Computed values

* a 2-atom Au cluster on hydroxylated monoclinic HfO2(-111), with 2.3 terminal OH and 2.3 bridging OH per nm², unreacted with the surface: DFT (PBEsol) (remark: the same calculation in r2SCAN+rVV10 missed its lab check) heaped or upright minus flat-lying energy difference 0.54 eV
* uncoated GaN(10-10) substrate, ordered monolayer of the carboxylic acid C9H18O2 (R-COOH → RCOO* + H*, R = octyl, H* on a surface anion), molecular coverage 4.06 nm⁻², 2 per periodic cell: rev-vdW-DF2 (remark: not checked against measurements) energy change per molecule on reaction of the gas with the uncoated surface (negative if energy is released) -3.64 eV, area-normalised energy of reaction between the uncoated substrate and the vapour (negative when exothermic) -14.8 eV/nm²
* reaction Rh(EtCp)(chd)* → Rh(chd)* + (EtCp)* on Rh(211) precovered with 7.9 O per nm², 1.78 nm² cell, chd: 1,3-cyclohexadiene: harmonic transition-state theory on optB88-vdW//rev-vdW-DF2 (remark: the same calculation in rev-vdW-DF2 missed its lab check on clean surfaces' barriers; a lower path may have been missed; may be too fast, as any rise to the separated fragments isn't counted) log₁₀ of the reaction probability per gas-surface collision at 300 °C, without blocking by the layer 0.0
* beta-Si3N4 (P63/m), Os on Si's site, charge +1, spin 1/2, about Cs symmetry, nucleus: Os with 4 N at 1.84 to 1.96 Å, part of the defect and with the most spin: hybrid DFT (HSE06) integrated spin magnetization in the atom's Voronoi volume 0.571 electrons, local s-channel spin population (PAW-sphere projection) 0.029 electrons, site-projected net spin of p character (PAW sphere) 0.004 electrons, d contribution to the site's PAW-sphere spin magnetisation 0.560 electrons, f component of the site's PAW-sphere spin magnetisation -0.002 electrons
* A-lanthanum oxide, Ti substituting for La (TiLa), charge 0, spin 1/2, about Cs symmetry, nucleus: O with 1 Ti at 1.98 Å and 3 La at 2.36 to 2.37 Å, 1.98 Å from the atom with the most spin: PBEsol on HSE06 geometries ¹⁷O hyperfine coupling (A<sub>xx</sub> + A<sub>yy</sub> + A<sub>zz</sub>)/3 1.50 MHz, axial component of the ¹⁷O hyperfine tensor, (A∥ − A<sub>iso</sub>)/2 -6.89 MHz, integrated spin magnetization in the atom's Voronoi volume 0.046 electrons
* alpha-alumina, Pt substituting for Al (PtAl), charge 0, spin 1/2, about C1 symmetry, nucleus: Pt with 6 O at 2.00 to 2.19 Å, part of the defect and with the most spin: r2SCAN on HSE06 geometries (remark: transition-metal guests' couplings missed their lab check; the orbital term is left out, and may be large; in a test radical the isotropic part was over 25% off the all-electron value) axial hyperfine parameter b for platinum-195 (defined by A∥ = a + 2b) 248 MHz
* rutile titanium dioxide (P4<sub>2</sub>/mnm), vanadium substituting for Ti, net spin moment: 1 μB for charge 0, 2 μB for charge -1: DFT (r2SCAN) (remark: depends on the cell's size; the host also self-traps holes; such energies were too low in their lab check) vertical emission energy for radiative hole capture at charge state -1 0.97 eV
* a-In–Ga–Zn–O with cation ratio In:Ga:Zn = 1:1:4, Zn atom (bonded to 4 O at 1.93 to 2.09 Å) (the lower in coupling of 2 such), pristine, quenched model 6: HSE06 on r2SCAN geometries (remark: such values missed their lab check; a learned potential made the glass) ⁶⁷Zn NMR quadrupolar coupling parameter C_Q -20.4 MHz